Calculations on the reaction Et2S → C4H9S* + H* (by C-H scission, with the H going to the surface's N; Et2S = diethyl sulfide) on clean TiN (100) facet (1.16 nm² supercell) with RPBE//r²SCAN+rVV10 (remark: r2SCAN+rVV10 missed its lab check on barriers) yield an activation barrier from the adsorbed state of 1.54 eV and an apparent barrier (transition state vs. separated reactants) of 1.59 eV. With r²SCAN+rVV10, we obtain for the reaction Si-O + H2O → Si-OH + H-O of one molecule with one Si-O bond in amorphous SiOₓ with x = 1.75 (modelled as Si40O70) (at the bond with the lowest transition state found) (remark: barely checked against measurements; the glass is a bond-switching model; probably about 0.2 eV too low, to judge by coupled cluster on molecules) an activation energy relative to the molecule's lowest-energy state next to the bond of 0.84 eV. Calculations on the etch step H(g) → H (on its neighbour Si), with the surface's Si-Si parted (the first reaction of H• near the Si-Si back bond of (*Si)2(*SiF)SiF) on dimer-reconstructed Si(100)-(2×1) surface with each dimer atom capped by one F (1.18 nm² surface cell) with r²SCAN+rVV10 (remark: this method missed its lab check on barriers; another bond may react more easily; no saddle was found; semilocal DFT tends to lower or remove radicals' barriers) yield a barrier height measured from the initial state of the reaction path of 0.00 eV. Calculations on the reaction OH* + iPrOH → OiPr* + H2O (iPrOH = isopropanol) on amorphous SiO2 with 4.1 OH per nm² (1.45 nm² cell) with r²SCAN+rVV10 (remark: this method missed its lab check on barriers; one patch of a glass that a learned potential made; the slab has a lower form) yield an activation barrier from the adsorbed state of 1.44 eV and an apparent barrier (transition state vs. separated reactants) of 0.35 eV.